Computed values

We ran DFT-LDA on neutral interstitial Si in fluorite-type NiSi2 (24 atoms per supercell) and found that its maximum atomic displacement in the host lattice is 0.324 angstrom. When a neutral Ar interstitial in GeSi9 [R3m] (40-atom cell) is calculated with r2SCAN meta-GGA (remark: doubtful: the cell, or its vacuum, may be too small for this result), the maximum atomic displacement in the host lattice is 1.447 angstrom. We ran DFT (PBEsol) on neutral interstitial O in InAlO3 [P63/mmc, no. 194] (30 atoms per supercell) and found that its maximum atomic displacement in the host lattice is 0.750 angstrom. When a neutral H interstitial in O3-NaCoO2 [R-3m] (28-atom cell) is calculated with DFT (PBEsol), the maximum atomic displacement in the host lattice is 0.356 angstrom. When neutral interstitial Al in GaAl5P6 [Pm, no. 6] (24 atoms per supercell) is calculated with DFT (PBEsol), the maximum atomic displacement in the host lattice is 0.185 angstrom. When neutral Li in an interstitial position in TiSi2-type RuAl2 (24 atoms per supercell) is calculated with r2SCAN meta-GGA, the maximum atomic displacement in the host lattice is 0.330 angstrom. When neutral H in an interstitial position in Ga3Li [R-3m, no. 166] ((111)-oriented, in-plane biaxial strain of -1.6%, supercell size 36 atoms) is calculated with DFT (PBE), the maximum atomic displacement in the host lattice is 0.201 angstrom. When a neutral N interstitial in half-Heusler YNiBi [F-43m] (24-atom cell) is calculated with DFT (PBEsol), the maximum atomic displacement in the host lattice is 0.309 angstrom. We ran DFT (PBEsol) on neutral H in an interstitial position in YIn2AlO6 [R3, no. 146] (40 atoms per supercell) and found that its maximum atomic displacement in the host lattice is 0.216 angstrom. When a neutral H interstitial in Ga2TeSe [P-6m2] (32-atom cell) is calculated with PBE+D3(BJ), the maximum atomic displacement in the host lattice is 0.397 angstrom. When neutral H in an interstitial position in δ-MoN [P63mc, no. 186] (32 atoms per supercell) is calculated with DFT (PBE), the maximum atomic displacement in the host lattice is 0.114 angstrom. When neutral interstitial Cu in CuInSSe [R3m, no. 160] (28 atoms per supercell) is calculated with DFT (PBE), the maximum atomic displacement in the host lattice is 0.167 angstrom. We ran DFT (PBEsol) on neutral interstitial N in δ-HfN (32 atoms per supercell) and found that its maximum atomic displacement in the host lattice is 0.309 angstrom. When neutral Li in an interstitial position in ordered Si0.5Ge0.25Sn0.25 [P-4m2, no. 115] (32 atoms per supercell) is calculated with DFT (PBEsol), the maximum atomic displacement in the host lattice is 0.053 angstrom. When neutral interstitial Hf in HfAsI [P3m1, no. 156] ((0001) biaxial strain ε = -1% (indexed on the ordered crystal's axes), 27 atoms per cell) is calculated with PBE+D3(BJ), the maximum atomic displacement in the host lattice is 0.197 angstrom. When a neutral Cu interstitial in trigonal Se [P3221] (27-atom cell) is calculated with PBE+D3(BJ), the maximum atomic displacement in the host lattice is 0.365 angstrom. When neutral interstitial Cl in Cs2SnBrClI4 [I4mm, no. 107] (36 atoms per supercell) is calculated with r2SCAN meta-GGA, the maximum atomic displacement in the host lattice is 0.135 angstrom. When neutral interstitial Hf in t-HfO2 (24 atoms per supercell) is calculated with DFT (PBEsol), the maximum atomic displacement in the host lattice is 0.204 angstrom. When a neutral missing O atom (site 4 of 5) in Y2GeSiO7 [Cm, no. 8] (33 atoms per supercell) is calculated with DFT (PBEsol), the maximum atomic displacement in the host lattice is 0.286 angstrom. We ran DFT (PBEsol) on neutral interstitial Al in w-AlN (36 atoms per supercell) and found that its maximum atomic displacement in the host lattice is 1.845 angstrom. We ran DFT (PBE) on a neutral Ga-on-As antisite (next to 1 B) in GaBAs2 [R3m, no. 160] (28 atoms per supercell) and found that its maximum atomic displacement in the host lattice is 0.180 angstrom. When neutral Li in an interstitial position in Ga2AlN3 [P63mc, no. 186] (48 atoms per supercell) is calculated with DFT (PBEsol), the maximum atomic displacement in the host lattice is 0.106 angstrom. We ran DFT (PBE) on neutral interstitial O in LaScTa2O8 [Cm, no. 8] (24 atoms per supercell) and found that its maximum atomic displacement in the host lattice is 0.755 angstrom. We ran DFT (PBEsol) on a neutral C interstitial in Co2PtNi [Pmmm] (32-atom cell) and found that its maximum atomic displacement in the host lattice is 0.158 angstrom. We ran DFT (PBE) on a neutral H interstitial in Mo6SnS8 [R-3] (30-atom cell) and found that its maximum atomic displacement in the host lattice is 0.348 angstrom. We ran r2SCAN meta-GGA on a neutral Al interstitial in Al2PSb [P3m1] (36-atom cell) and found that its maximum atomic displacement in the host lattice is 0.145 angstrom. When a neutral missing P atom (next to 2 B) in Al5B2P7 [Cm, no. 8] (28 atoms per supercell) is calculated with r2SCAN meta-GGA, the maximum atomic displacement in the host lattice is 0.501 angstrom. When neutral H in an interstitial position in Fe [Fm-3m, no. 225] (27 atoms per supercell) is calculated with DFT (PBEsol) (remark: doubtful: the cell may not be fully relaxed), the maximum atomic displacement in the host lattice is 0.047 angstrom. We ran DFT (PBEsol) on a neutral O vacancy (site 5 of 10) in Mg2AlInP2O10 [P21] (32-atom cell) and found that its maximum atomic displacement in the host lattice is 0.265 angstrom. When neutral interstitial As in In2GaSbAs2 [P3m1, no. 156] (36 atoms per supercell) is calculated with r2SCAN meta-GGA, the maximum atomic displacement in the host lattice is 0.945 angstrom. We ran DFT (PBE) on a neutral H interstitial in goethite (HFeO2) [Pnma] (32-atom cell) and found that its maximum atomic displacement in the host lattice is 0.891 angstrom. We ran r2SCAN meta-GGA on a neutral missing Si atom (site 2 of 4) in GeSi4C [P3m1, no. 156] (24 atoms per supercell) and found that its maximum atomic displacement in the host lattice is 0.240 angstrom.